DFT results

1. acid dissociation equilibrium [In(C3H4N2)(H2O)5]³⁺ ⇌ [In(C3H4N2)(OH)(H2O)4]²⁺ + H⁺ in water, ligand, in any protonation state: imidazole: ωB97M-V/SMD//B3LYP-D4 with no outer waters and a literature proton hydration energy (remark: this method missed its lab check; the method's mean absolute error on like measurements is 4.1 log units) −log₁₀ K_a (T = 25 °C) -0.7, Δ_rG° at 25 °C -4.2 kJ/mol
2. gaseous ZrCl2(NEtMe)⁻, singlet, anion of: dichloro(ethylmethylamido)zirconium: ωB97M-V//ωB97X-D3(BJ) electronic energy difference (triplet minus singlet) 0.21 eV
3. RuCp2 adsorbed on amorphous Al2O3 with 7.2 F per nm², coverage 0.90 per nm², intact: r2SCAN+rVV10 (remark: one small patch, and a learned potential made the glass; the surface is metastable, as it has a lower form) shortest bond from adsorbate C to surface Al 2.44 Å, largest change in Ru-C bond length on adsorption -0.027 Å, largest C-C bond length change upon adsorption 0.027 Å
4. bare W(110) substrate, ordered monolayer of the sulfonic acid C12H26O3S (R-SO3H → RSO3* + ½ H2, R = dodecyl), 4.72 molecules per nm², 1 per cell: rev-vdW-DF2 (remark: this kind of calculation missed its lab check; such tilts were far too large) chain tilt angle from the surface normal 34 degrees
5. B-Nb2O5 (C2/c), P on Nb's site, in the growth that favours it most, with chemical potentials relative to the elements of -1 eV for P and -2.13 eV for Nb: r2SCAN with HSE06 band edges (remark: not checked against measurements) midgap formation energy 2.97 eV
6. O_i defect in amorphous In-Ga oxide, cation ratio In:Ga = 3:1, at a site where it rests at charge 0 as a peroxide ion, with O bonded to In at 2.12 Å, In at 2.13 Å, In at 2.63 Å, and O bonded to In at 2.16 Å, In at 2.41 Å, In at 2.54 Å: HSE06 (remark: a learned potential made the glass; not checked against measurements, and a related check on crystals missed; a single hole may be bound too weakly; one site in one model) effective correlation energy U_eff -0.98 eV
7. SiH4 adsorbed on the F-precovered (14.5 nm⁻²), Si-terminated (112) surface of tetragonal MoSi2, 1.24 nm² cell: RPBE//rev-vdW-DF2 (remark: the same calculation in rev-vdW-DF2 missed its lab check on clean surfaces; the surface itself rearranges; the layer has a lower arrangement that the search missed; may include a further rebuilding of the surface) energy of adsorption (negative = exothermic) 0.29 eV, weakening of adsorption relative to the clean surface (positive if weaker) 0.19 eV
8. planar-constrained hexagonal h-GaN with 33.3% of the cations replaced by Lu, stress-free, one quasi-random Ga32Lu16N48 cell: HSE06 on r2SCAN+rVV10 geometries (remark: not checked against measurements) ΔE vs. wurtzite (B4) 246.5 meV per formula unit
9. surface reaction CH3NH2(a) → CH3NH(a) + H(a) on the Si termination of TiSi(210) (unit cell axes b < c < a): r2SCAN+rVV10//rev-vdW-DF2 (remark: not checked against measurements) ΔE_r (each adsorbed species calculated separately) 0.29 eV
10. dissociative electron attachment to gas-phase SiClI3 yielding Cl⁻ and SiI3: B2GP-PLYP-D3(BJ)//ωB97X-D3(BJ) (remark: not checked against measurements) thermochemical reaction threshold ΔE(0 K) 0.70 eV
11. adsorbed Ta(CH3)3Cl2 + adsorbed H → adsorbed Ta(CH3)3Cl + adsorbed HCl on Al-terminated Al3Ta(110): harmonic transition-state theory on optB88-vdW//rev-vdW-DF2 (remark: the same calculation in rev-vdW-DF2 missed its lab check on barriers; an adsorbed state has a lower form, perhaps behind a barrier; only an estimate, as no saddle converged) 200 °C forward rate constant per site at unit coverages, log10(k/s⁻¹) 5.2, 300 °C forward rate constant per site at unit coverages, log10(k/s⁻¹) 6.4, 400 °C forward rate constant per site at unit coverages, log10(k/s⁻¹) 7.2
12. In-Ga-O in the amorphous phase (In:Ga at. ratio 1:1), O atom (bonded to 3 In and 1 Ga; 3.12 Å from the defect) at an O vacancy (charge 0; the missing O was bonded to 1 In and 2 Ga; nearest metals Ga at 1.4 Å, Ga at 1.6 Å, In at 2.6 Å, In at 3.8 Å and In at 3.9 Å): LAK on r2SCAN geometries (remark: such values missed their lab check; a learned potential made the glass) ¹⁷O quadrupolar coupling constant C_Q 4.39 MHz